compound  system  theory  remark  electron work function [eV]
NbMoTe4  sheet  DFT (PBEsol)  -  5.0
TiVSnS$_6$  freestanding sheet, -2% biaxial strain in its plane  r2SCAN meta-GGA  -  5.9
HfVS$_4$  freestanding sheet, -1.6% uniaxial strain in its plane, at right angles to a shortest lattice vector  DFT (PBE)  -  5.9
FeS  freestanding sheet, +1.5% uniaxial strain in its plane, at right angles to a shortest lattice vector, other dimensions held  DFT-LDA  -  5.1
WSe$_2$  freestanding sheet, +1.5% uniaxial strain in its plane, at right angles to a shortest lattice vector  r2SCAN meta-GGA  -  5.1
Ti$_2$SSe$_3$  freestanding sheet  HSE03  doubtful: this k-mesh is coarse for a metal  5.3
MoReS$_2$Te$_2$  freestanding sheet, -1.2% uniaxial strain along a shortest lattice vector  DFT (PBE)  doubtful  3.7
SnV$_2$S$_6$  freestanding sheet, on the lattice of SnPt2S6  DFT (PBE)  -  6.0
SnTa$_2$S$_4$Se$_2$  freestanding sheet  r2SCAN meta-GGA  -  5.4
C  sheet, +2% uniaxial strain in its plane, at right angles to a shortest lattice vector, other dimensions held  DFT (PBE)  -  4.5
TaMoSeTe$_3$  freestanding sheet  MS2  doubtful  5.1
ReSeTe  sheet  DFT (PBEsol)  doubtful  4.2
MoS$_2$  freestanding sheet, +2% biaxial strain in its plane  r2SCAN meta-GGA  -  6.0
YVS$_6$  freestanding sheet, +2.4% biaxial strain in its plane  DFT (PBEsol)  doubtful  5.9
NbSe$_2$  freestanding sheet, +0.5% biaxial strain in its plane  DFT (PBEsol)  -  5.6
WReS$_3$Se  freestanding sheet  DFT (PBE)  doubtful  4.0